Computed values

* A15 tungsten, +1.2% (110) biaxial strain: r²SCAN lowest optical phonon at the zone centre (negative if imaginary) 95.95 cm⁻¹
* cubic TaNiSi (#216): HSE12s lowest optical phonon at the zone centre (negative if imaginary) 240.8 cm⁻¹
* hexagonal La$_{2}$GaAl$_{2}$Ge (#187), (0001) in-plane biaxial strain of +1%, no out-of-plane cell relaxation: GGA-PBEsol lowest optical phonon at the zone centre (negative if imaginary) 46.19 cm⁻¹
* tetragonal LiSr$_{2}$AuO$_{4}$ (#123): r2SCAN+D4 lowest optical phonon at the zone centre (negative if imaginary) 105.2 cm⁻¹, mean electronic relative permittivity 4.065, long-wavelength refractive index (mean over directions) 2.016
* cubic mercury peroxide (HgO$_{2}$) (#205): GGA-PBEsol lowest optical phonon at the zone centre (negative if imaginary) 36.45 cm⁻¹
* HfSnS2Se2 (P-3m1), -1% biaxial strain in the (0001) plane: rev-vdW-DF2 lowest optical phonon at the zone centre (negative if imaginary) 23.58 cm⁻¹
* tetragonal Nb$_{2}$MoZn (#123), -0.75% [110] uniaxial strain: HSE lowest optical phonon at the zone centre (negative if imaginary) 134.9 cm⁻¹
* Y5Co4Cu (P4/mmm), on the lattice of Sc5Co4Cu: r²SCAN lowest optical phonon at the zone centre (negative if imaginary) 58.08 cm⁻¹
* Na2HgSnSSe3 (Cm): GGA-PBEsol lowest optical phonon at the zone centre (negative if imaginary) 28.63 cm⁻¹
* tetragonal Pd$_{4}$Au$_{4}$Ge (#139): GGA-PBEsol lowest optical phonon at the zone centre (negative if imaginary) 70.75 cm⁻¹
* rhombohedral Al$_{5}$P$_{2}$As$_{2}$Sb (#160), at a pressure of 3 GPa: r²SCAN lowest optical phonon at the zone centre (negative if imaginary) 46.93 cm⁻¹
* YbRu2Si2 (I4/mmm): GGA-PBEsol lowest optical phonon at the zone centre (negative if imaginary) 96.11 cm⁻¹